Simulation summary

r2SCAN+rVV10 gives K₈P₂S [No. 71] a nearest-neighbour K–S distance of 3.15 angstrom, a nearest-neighbour spacing d(K–K) of 3.23 angstrom and a nearest-neighbour K–P distance of 3.32 angstrom.
r2SCAN meta-GGA predicts that BiTi₄S₈ [No. 216] has a nearest-neighbour Ti–S distance of 2.40 angstrom and a nearest-neighbour Bi–S distance of 2.61 angstrom.
r2SCAN+rVV10 predicts that Cu9In11Se20 [I-4] has a nearest-neighbour Cu–Se distance of 2.41 angstrom and a nearest-neighbour In–Se distance of 2.60 angstrom.
r2SCAN+rVV10 gives Al2GeBr8 [C2/m] a nearest-neighbour Al–Br distance of 2.26 angstrom and a nearest-neighbour Ge–Br distance of 2.81 angstrom.
r2SCAN meta-GGA gives Ba2InZrO6 [Fm-3m] a nearest-neighbour Zr–O distance of 2.08 angstrom, a nearest-neighbour In–O distance of 2.14 angstrom and a nearest-neighbour Ba–O distance of 2.99 angstrom.
r2SCAN meta-GGA gives Sr₆Ca₁₂Mg [No. 148] a nearest-neighbour Ca–Mg distance of 3.80 angstrom, a nearest-neighbour Sr–Mg distance of 3.80 angstrom and a nearest-neighbour spacing d(Ca–Ca) of 3.81 angstrom.
r2SCAN meta-GGA gives HfNb₃C₄ [No. 65] a nearest-neighbour Nb–C distance of 2.24 angstrom and a nearest-neighbour Hf–C distance of 2.28 angstrom.
r2SCAN meta-GGA predicts that WMo4Al [C2/m] has a nearest-neighbour spacing d(Mo–Mo) of 2.67 angstrom, a nearest-neighbour W–Mo distance of 2.72 angstrom and a nearest-neighbour Mo–Al distance of 2.74 angstrom.